Computed values

HSE06 hybrid DFT predicts that P<sub>O</sub> in α-Al<sub>2</sub>O<sub>3</sub> (charge 0, spin 1/2, about C2 symmetry, nucleus: O with 4 Al at 1.81 to 2.12 Å, 2.79 Å from the atom with the most spin, mean of 2 alike) has a principal ¹⁷O hyperfine value (smallest in size) of -4.19 MHz, a principal ¹⁷O hyperfine value (middle in size) of -4.46 MHz, a principal ¹⁷O hyperfine value (largest in size) of -10.0 MHz and a core-polarization part of the isotropic ¹⁷O hyperfine coupling of 1.07 MHz.

HSE06 hybrid DFT gives the In<sub>Hf</sub>–V<sub>O</sub> center in monoclinic HfO<sub>2</sub> (charge +2, spin 1/2, on the O site with 3 Hf at a mean 2.08 Å, about C1 symmetry, nucleus: O with 2 Hf at 2.03 to 2.16 Å and 1 In at 2.12 Å, 2.67 Å from the atom with the most spin) a principal ¹⁷O hyperfine value (smallest in size) of -0.10 MHz, a principal ¹⁷O hyperfine value (middle in size) of 0.18 MHz, a principal ¹⁷O hyperfine value (largest in size) of -32.4 MHz and a core-polarization part of the isotropic ¹⁷O hyperfine coupling of 8.79 MHz.

HSE06 hybrid DFT predicts that Ti<sub>Hf</sub> in ordered Hf<sub>0.5</sub>Zr<sub>0.5</sub>O<sub>2</sub> (space group Pc) (polar orthorhombic phase, Hf and Zr in alternate (001) planes, charge -1, spin 1/2, about C1 symmetry, nucleus: O with 2 Zr at 2.11 to 2.22 Å, 1 Ti at 2.14 Å and 1 Hf at 2.23 Å, 2.14 Å from the atom with the most spin) has a principal ¹⁷O hyperfine value (smallest in size) of 0.10 MHz, a principal ¹⁷O hyperfine value (middle in size) of 3.31 MHz, a principal ¹⁷O hyperfine value (largest in size) of 3.94 MHz and a core-polarization part of the isotropic ¹⁷O hyperfine coupling of -0.49 MHz.

HSE06 hybrid DFT predicts that the O<sub>N</sub>–V<sub>Al</sub> center in 2H-AlN (charge 0, spin 1, about Cs symmetry, nucleus: O with 3 Al at 1.82 Å, part of the defect, 3.55 Å from the atom with the most spin) has a principal ¹⁷O hyperfine value (smallest in size) of 1.03 MHz, a principal ¹⁷O hyperfine value (middle in size) of 1.27 MHz, a principal ¹⁷O hyperfine value (largest in size) of 1.53 MHz and a core-polarization part of the isotropic ¹⁷O hyperfine coupling of 0.02 MHz.

HSE06 hybrid DFT predicts that Cu<sub>Ga</sub> in beta-Ga<sub>2</sub>O<sub>3</sub> (space group C2/m) (charge +1, spin 3/2, on the Ga site with 6 O at a mean 2.00 Å, about Cs symmetry, nucleus: O with 3 Ga at 1.89 to 2.04 Å, 3.24 Å from the atom with the most spin) has a principal ¹⁷O hyperfine value (smallest in size) of -1.69 MHz, a principal ¹⁷O hyperfine value (middle in size) of -1.85 MHz, a principal ¹⁷O hyperfine value (largest in size) of -60.1 MHz and a core-polarization part of the isotropic ¹⁷O hyperfine coupling of 16.6 MHz.

HSE06 hybrid DFT predicts that F on O's site next to Li on Zn's site in InGaZnO4 (space group P2/m) (Ga and Zn ordered in rows, charge +2, spin 1, on the O site with 3 In and 1 Zn at a mean 2.12 Å, about C1 symmetry, nucleus: O with 2 Ga at 1.86 to 2.11 Å and 2 Zn at 2.04 to 2.05 Å, 2.65 Å from the atom with the most spin) has a principal ¹⁷O hyperfine value (smallest in size) of 2.35 MHz, a principal ¹⁷O hyperfine value (middle in size) of 2.49 MHz, a principal ¹⁷O hyperfine value (largest in size) of -12.6 MHz and a core-polarization part of the isotropic ¹⁷O hyperfine coupling of 4.15 MHz.

HSE06 hybrid DFT gives the N<sub>O</sub>–V<sub>O</sub> center in cassiterite (SnO<sub>2</sub>) (charge +2, spin 1/2, about C2v symmetry, nucleus: O with 3 Sn at 2.06 to 2.08 Å, 2.99 Å from the atom with the most spin, mean of 4 alike) a principal ¹⁷O hyperfine value (smallest in size) of 1.11 MHz, a principal ¹⁷O hyperfine value (middle in size) of 1.38 MHz, a principal ¹⁷O hyperfine value (largest in size) of -2.76 MHz and a core-polarization part of the isotropic ¹⁷O hyperfine coupling of 0.72 MHz.

HSE06 hybrid DFT predicts that N<sub>O</sub> in B1 MgO (charge +1, spin 1, about D3d symmetry, nucleus: O with 6 Mg at 2.09 to 2.11 Å, 5.94 Å from the atom with the most spin, mean of 6 alike) has a principal ¹⁷O hyperfine value (smallest in size) of 0.10 MHz, a principal ¹⁷O hyperfine value (middle in size) of 0.13 MHz, a principal ¹⁷O hyperfine value (largest in size) of -0.75 MHz and a core-polarization part of the isotropic ¹⁷O hyperfine coupling of 0.20 MHz.

HSE06 hybrid DFT predicts that F on O's site next to a vacancy of Zn in wurtzite ZnO (space group P63mc) (charge 0, spin 1/2, about C1 symmetry, nucleus: O with 4 Zn at 1.95 to 1.99 Å, 3.01 Å from the atom with the most spin) has a principal ¹⁷O hyperfine value (smallest in size) of 1.79 MHz, a principal ¹⁷O hyperfine value (middle in size) of 1.84 MHz, a principal ¹⁷O hyperfine value (largest in size) of -16.1 MHz and a core-polarization part of the isotropic ¹⁷O hyperfine coupling of 5.00 MHz.

HSE06 hybrid DFT gives Ga on Si's site next to P on Si's site in α-quartz SiO2 (space group P3221) (charge -1, spin 1/2, about C1 symmetry, nucleus: O with 1 Si at 1.61 Å and 1 P at 1.69 Å, 1.69 Å from the atom with the most spin) (remark: this charge is never the stable one) a principal ¹⁷O hyperfine value (smallest in size) of -122 MHz, a principal ¹⁷O hyperfine value (middle in size) of -124 MHz, a principal ¹⁷O hyperfine value (largest in size) of -207 MHz and a core-polarization part of the isotropic ¹⁷O hyperfine coupling of 20.7 MHz.

HSE06 hybrid DFT predicts that Ti<sub>Zr</sub> in monoclinic ZrO<sub>2</sub> (space group P2<sub>1</sub>/c) (charge +2, spin 1, about C1 symmetry, nucleus: O with 1 Ti at 2.11 Å and 2 Zr at 2.27 to 2.33 Å, with the most spin) (remark: a lower, rearranged state exists) has a principal ¹⁷O hyperfine value (smallest in size) of 38.2 MHz, a principal ¹⁷O hyperfine value (middle in size) of 39.0 MHz, a principal ¹⁷O hyperfine value (largest in size) of -149 MHz and a core-polarization part of the isotropic ¹⁷O hyperfine coupling of 54.0 MHz.

HSE06 hybrid DFT predicts that the Pt<sub>Si</sub>–O<sub>i</sub> center in diamond cubic Si (space group Fd-3m) (charge -1, spin 1/2, about Cs symmetry, nucleus: O with 2 Si at 1.61 to 1.63 Å, part of the defect, 3.02 Å from the atom with the most spin) (remark: sensitive to the k-mesh) has a principal ¹⁷O hyperfine value (smallest in size) of 1.30 MHz, a principal ¹⁷O hyperfine value (middle in size) of 1.50 MHz, a principal ¹⁷O hyperfine value (largest in size) of 1.51 MHz and a core-polarization part of the isotropic ¹⁷O hyperfine coupling of -0.04 MHz.

HSE06 hybrid DFT predicts that the C<sub>i</sub>–O<sub>i</sub> center in 4H-SiC (4H polytype, charge +1, spin 1/2, about Cs symmetry, nucleus: O with 1 C at 1.46 Å and 2 Si at 1.67 to 1.74 Å, part of the defect, 2.18 Å from the atom with the most spin) has a principal ¹⁷O hyperfine value (smallest in size) of 1.62 MHz, a principal ¹⁷O hyperfine value (middle in size) of 2.73 MHz, a principal ¹⁷O hyperfine value (largest in size) of 2.84 MHz and a core-polarization part of the isotropic ¹⁷O hyperfine coupling of -0.15 MHz.

HSE06 hybrid DFT gives Na<sub>In</sub> in bixbyite In<sub>2</sub>O<sub>3</sub> (charge -1, spin 1/2, on the In site with 6 O at a mean 2.18 Å, about C1 symmetry, nucleus: O with 4 In at 2.17 to 2.24 Å, 2.68 Å from the atom with the most spin) (remark: this charge is never the stable one) a principal ¹⁷O hyperfine value (smallest in size) of 5.74 MHz, a principal ¹⁷O hyperfine value (middle in size) of 6.14 MHz, a principal ¹⁷O hyperfine value (largest in size) of -29.8 MHz and a core-polarization part of the isotropic ¹⁷O hyperfine coupling of 10.0 MHz.

HSE06 hybrid DFT predicts that the Al<sub>Ti</sub>–V<sub>O</sub> center in anatase (TiO<sub>2</sub>) (charge +2, spin 1/2, about C1 symmetry, nucleus: O with 3 Ti at 2.05 to 2.23 Å, with the most spin) (remark: the defect's images may have set the spin's place) has a principal ¹⁷O hyperfine value (smallest in size) of 78.7 MHz, a principal ¹⁷O hyperfine value (middle in size) of 79.0 MHz, a principal ¹⁷O hyperfine value (largest in size) of -307 MHz and a core-polarization part of the isotropic ¹⁷O hyperfine coupling of 111 MHz.

HSE06 hybrid DFT gives V<sub>O</sub> in A-La<sub>2</sub>O<sub>3</sub> (charge -2, spin 1, on the O site with 4 La at a mean 2.39 Å, about C3v symmetry, nucleus: O with 4 La at 2.31 to 2.44 Å, 2.42 Å from the atom with the most spin, mean of 3 alike) a principal ¹⁷O hyperfine value (smallest in size) of -1.34 MHz, a principal ¹⁷O hyperfine value (middle in size) of 1.76 MHz, a principal ¹⁷O hyperfine value (largest in size) of -5.00 MHz and a core-polarization part of the isotropic ¹⁷O hyperfine coupling of 2.00 MHz.